Computed values

Task: estimate the r2SCAN+rVV10 result for Zn(0001) (P63/mmc)/ScNiBi(110) (F-43m).
Answer: shortest distance across 2.39 Å and interface dipole 0.30 eV

Q: What does r2SCAN with HSE06 band edges give for the interface between TiSi2 and Si(001), with Pd segregation (remark: this method failed its lab check)?
A: The electron barrier is 0.54 eV and the hole barrier is 0.58 eV.

Q: What does r2SCAN+rVV10 give for SiC2N4(100) (Pn-3m) (distorted by relaxation)/Nb(100) (Im-3m) (remark: an idealized interface; this method failed its lab check)?
A: The inverse interface capacitance with frozen ions is -9.3 m²/F and the added equivalent oxide thickness with frozen ions is -3.2 Å.

Q: What does r2SCAN+rVV10 with HSE06 band edges give for FeAs2(101) (Pnnm) grown on MnO2(110) (P42/mnm)?
A: The valence offset (film less substrate) is 0.85 eV and the conduction offset (film less substrate) is 0.40 eV.

Q: What does r2SCAN+rVV10 with HSE06 band edges give for monolayer GeS on Au(100) (remark: this method failed a lab check: a barrier's change between two contacts, against spectra)?
A: The electron barrier is 1.077 eV and the hole barrier is 1.323 eV.

Q: What does r2SCAN+rVV10 give for LaS(100) (Fm-3m)/NbRuSb(110) (F-43m) (remark: this method failed a lab check: work of separation)?
A: The work of separation is 1.84 J/m².

Task: estimate the r2SCAN+rVV10 result for Ti(10-10) (P63/mmc)/ZrN(100) (Fm-3m).
Answer: work of separation 3.42 J/m², shortest distance across 2.12 Å and contact potential 1.89 eV

Task: estimate the r2SCAN+rVV10 with HSE06 band edges result for P41212 Ti5Si4(001) on F-43m ThNiSn(100) (remark: this method failed a lab check: a barrier's change between two metals on one substrate).
Answer: electron barrier 0.10 eV and hole barrier 0.14 eV

Q: What does r2SCAN+rVV10 give for NiSb(10-11) (P63/mmc)/SrHCl(001) (P4/nmm)?
A: The shortest distance across is 2.33 Å and the interface dipole is 0.66 eV.

Q: What does r2SCAN+rVV10 with HSE06 band edges give for CaZn2As2(10-11) (P-3m1) grown on BaTiO3(100) (P4mm)?
A: The valence offset (film less substrate) is 3.42 eV and the conduction offset (film less substrate) is 1.35 eV.

Task: estimate the r2SCAN with HSE06 band edges result for largely disordered Ru3Pb on top of Al2O3, with 4.5 O/nm² at the interface (remark: a learned potential made the glass; doubtful).
Answer: hole barrier 3.103 eV

Q: What does r2SCAN with HSE06 band edges give for Tc3Ba on amorphous Al2O3 (remark: a learned potential made the glass; doubtful)?
A: The hole barrier is 5.15 eV.

Q: What does r2SCAN with hybrid band edges give for a Ti0.6Ba0.4O1.6 gate dielectric on 4H-SiC (remark: a learned potential made the glass; this method failed a lab check: barrier for electrons)?
A: The electron barrier is 0.336 eV.

Q: What does r2SCAN+rVV10 give for Pnma Nb2C(100) on C2/m Pt3Si(110)?
A: The work of separation is 4.24 J/m², the shortest distance across is 2.10 Å and the contact potential is -2.02 eV.

Task: estimate the a dielectric-dependent hybrid + spin-orbit coupling result for the junction between Sr0.5Ca0.5Hf0.75Sn0.25O3 and Ba0.5Pb0.5HfO3, coherently strained to (001)-oriented PbHfO3 (remark: this method failed a lab check: barrier for electrons).
Answer: electron barrier from the first layer into the second -0.983 eV

Q: What does r2SCAN with HSE06 band edges give for the interface between TiCu2Al and InAlAs2(001) (remark: this method failed its lab check)?
A: The electron barrier is 0.30 eV and the hole barrier is 1.06 eV.

Q: What does r2SCAN+rVV10 give for P42/nmc Nb4O5(101) on P-3m1 SrMg2As2(10-11)?
A: The shortest distance across is 1.97 Å and the interface dipole is 0.43 eV.

Q: What does r2SCAN+rVV10 with HSE06 band edges give for Cu(001) on In2O3(0001) (corundum structure)?
A: The electron barrier is -0.48 eV.

Task: estimate the r2SCAN+rVV10 result for HfO2(001) (P42/nmc)/Ni(100) (Fm-3m) (remark: an idealized interface; this method failed its lab check).
Answer: inverse interface capacitance with relaxed ions 1.1 m²/F and added equivalent oxide thickness with relaxed ions 0.4 Å

Q: What does r2SCAN+rVV10 give for BaNbO3(100) (Pm-3m)/Ga2Te5(121) (I4/m)?
A: The shortest distance across is 3.41 Å and the interface dipole is -2.18 eV.

Q: What does r2SCAN+rVV10 give for Zr(0001) (P63/mmc)/NbSb2(10-1) (C2/m)?
A: The work of separation is 2.63 J/m², the shortest distance across is 2.67 Å and the contact potential is -0.44 eV.

Task: estimate the r2SCAN+rVV10 result for Fm-3m ScS(100) on R-3 ZnGeO3(0001) (remark: this method failed a lab check: work of separation).
Answer: work of separation 0.89 J/m²

Q: What does r2SCAN with HSE06 band edges give for the interface between Ca2In and Si(110) (remark: this method failed its lab check)?
A: The electron barrier is 0.41 eV and the hole barrier is 0.70 eV.

Q: What does r2SCAN with HSE06 band edges give for SrY on top of SiO2 (remark: a learned potential made the glass; doubtful)?
A: The hole barrier is 6.305 eV.